DFT results

Calculations on a Hg_Zn center (14-fold site) in SnZn₈Cu₄ (C2/m, no. 12) (1 in 16) with SCAN+rVV10 (remark: doubtful: it includes the strain energy of another functional's geometry) yield a substitutional energy of 0.34 eV.

Calculations on a Pb_Ir center in rutile iridium(IV) oxide (1 in 8) with HSE06 yield a substitutional energy of 1.12 eV.

With PBEsol, we obtain for a Ga_Pt center (next to 3 Pt and 3 Te) in mitrofanovite Pt₃Te₄ (1 in 12) a substitutional energy of 0.71 eV.

Calculations on a Cd_Al center in AlCu₃ (Pm3̄n, no. 223) (1 in 8) with MACE-MPA-0 (machine-learned potential) yield a substitutional energy of 0.98 eV.

With SG4, we obtain for a Te_Se center in Zr₃S₅Se (P1, no. 1) (1 in 4) (remark: doubtful: it includes the strain energy of another functional's geometry) a substitutional energy of 0.78 eV.

With r2SCAN, we obtain for a Zn_Al center in nickel monoaluminide (I4₁/amd, no. 141) (1 in 18) a substitutional energy of 0.79 eV.

With rVV10, we obtain for a Ga_In center in Bi2Te3-type indium sesquitelluride (1 in 14) a substitutional energy of 0.24 eV.

With r2SCAN+rVV10, we obtain for a Be_Pd center in L12 Pd₃Fe (Pm3̄m, no. 221) (1 in 24) (remark: doubtful: it includes the strain energy of another functional's geometry) a substitutional energy of -0.16 eV.